Simulation summary

Q: What does RPBE//rev-vdW-DF2 give for PF3(ads) on P-precovered Ir(111) with an P areal density of 5.0 × 10^14 cm⁻² (A = 1.61 nm²) (remark: the same calculation in rev-vdW-DF2 missed its lab check on clean surfaces; the surface itself rearranges; the layer rearranges into a higher form than its reference, and a lower one may exist)?
A: The adsorption energy (negative if bound) is -0.59 eV.

Q: What does optB88-vdW//rev-vdW-DF2 give for NO_ads on rhodium (211) (remark: the same calculation in rev-vdW-DF2 missed its lab check)?
A: The adsorption energy (negative if bound) is -2.83 eV and the formation energy (against NH3(g), H2O(g) and H2(g)) is 1.27 eV.

Q: What does rev-vdW-DF2 give for SiMe3Cl adsorbed on bare Co(0001) (coverage 1.19 per nm², intact) (remark: the same calculation in r2SCAN+rVV10 missed its lab check; at best metastable, as a reacted form is lower in r2SCAN+rVV10)?
A: The adsorption energy (negative if bound) is -0.54 eV.

Task: estimate the RPBE//rev-vdW-DF2 result for RuCp2 adsorbed on Ru(0001) precovered with 3.8 NH per nm² (1.59 nm² cell) (remark: the same calculation in rev-vdW-DF2 missed its lab check on clean surfaces).
Answer: adsorption energy (negative if bound) 0.14 eV

Q: What does optB88-vdW//rev-vdW-DF2 give for CO2_ads on molybdenum (321) (remark: the same calculation in rev-vdW-DF2 missed its lab check)?
A: The adsorption energy (negative if bound) is -2.05 eV and the formation energy (against H2O(g), CH4(g) and H2(g)) is -0.18 eV.

Q: What does HSE06-D3//r2SCAN+rVV10 give for benzaldehyde adsorbed on dried amorphous SiO2, with strained, exposed Si and 1.4 free OH per nm² (coverage 0.69 per nm², intact) (remark: the same calculation in r2SCAN+rVV10 missed its lab check; one small patch, and a learned potential made the glass; the surface is metastable, as it has a lower form; at best metastable, as a reacted form is lower in r2SCAN+rVV10)?
A: The adsorption energy (negative if bound) is -1.49 eV.

Q: What does RPBE-D3//r2SCAN+rVV10 give for Zr(NEtMe)4 adsorbed on amorphous InGaZnO4 with 6.9 OH per nm² (coverage 0.43 per nm², intact) (remark: not checked against measurements; one small patch, and a learned potential made the glass; the surface is metastable, as it has a lower form; at best metastable, as a reacted form is lower in r2SCAN+rVV10)?
A: The adsorption energy (negative if bound) is -1.89 eV.

Task: estimate the RPA@PBEsol//r2SCAN+rVV10 result for AlMe2Cl adsorbed on Si0.5Ge0.5(100)-(2×1), with one H on each dimer atom (coverage 0.82 per nm², intact) (remark: not checked against measurements; one random arrangement of the alloy; counts from the monomer, though the vapour can be largely dimers).
Answer: adsorption energy (negative if bound) -0.52 eV

Q: What does optB88-vdW//rev-vdW-DF2 give for adsorbed CH3CH2CH2CH3 on Al/Ir-terminated IrAl(110) (remark: the same calculation in rev-vdW-DF2 missed its lab check)?
A: The adsorption energy (negative if bound) is -0.50 eV and the formation energy (against CH4(g) and H2(g)) is 1.46 eV.

Q: What does r2SCAN+rVV10 give for Zr(NMe2)4 adsorbed on fluorinated monoclinic HfO2(001), with 7.6 bridging F per nm² (molecularly adsorbed at 0.95 per nm²) (remark: not checked against measurements; one of several forms of this termination; the surface is metastable, as it has a lower form)?
A: The adsorption energy (negative if bound) is -3.63 eV.

Task: estimate the rev-vdW-DF2 result for CH3CH2CH3 adsorbed on Al-terminated γ-TiAl(110) (remark: this method missed its lab check).
Answer: adsorption energy (negative if bound) -0.26 eV and formation energy (against CH4(g) and H2(g)) 1.07 eV

Task: estimate the RPA@PBEsol//r2SCAN+rVV10 result for GaMe3 adsorbed on bare α-Al2O3(0001) (molecularly adsorbed at 0.73 per nm²) (remark: not checked against measurements; at best metastable, as a reacted form is lower in r2SCAN+rVV10).
Answer: adsorption energy (negative if bound) -1.38 eV

Q: What does RPBE//rev-vdW-DF2 give for CH2CHNCH2 on the Si-terminated (111) surface of NiSi2 (remark: the same calculation in rev-vdW-DF2 missed its lab check)?
A: The adsorption energy (negative if bound) is -1.03 eV and the formation energy (against CH4(g), NH3(g) and H2(g)) is 4.29 eV.

Task: estimate the rev-vdW-DF2//r2SCAN+rVV10 result for pyrrole adsorbed on hydroxylated monoclinic ZrO2(-111), with 4.5 bridging OH per nm² (coverage 0.75 per nm², intact) (remark: not checked against measurements).
Answer: adsorption energy (negative if bound) -0.87 eV

Task: estimate the vdW-DF2 result for MeNHNH2 adsorbed on bare Cu(111) (molecularly adsorbed at 1.14 per nm²) (remark: the same calculation in r2SCAN+rVV10 missed its lab check).
Answer: adsorption energy (negative if bound) -0.59 eV

Task: estimate the RPBE result for NH2 on clean W(110) (molecularly adsorbed at 0.88 per nm²) (remark: the same calculation in r2SCAN+rVV10 missed its lab check; at best metastable, as a reacted form is lower in r2SCAN+rVV10).
Answer: adsorption energy (negative if bound) -3.35 eV